First-principles data

VFe4AlSi2 (space group R-3m)
functional: r2SCAN meta-GGA
Δa/a$_0$ in percent at a ΔV/V$_0$ of 1%: 0.33
percent change in lattice parameter c per 1% change in volume: 0.34

BaTb2NiO5 (space group Immm)
functional: HSE06 hybrid DFT
optical permittivity ε$_{opt}$: 4.15
real part of the refractive index: 2.04
birefringence magnitude: 0.037
below-bandgap Fresnel reflectance: 0.117
α$_{el}$: 15.2 Å³ per formula unit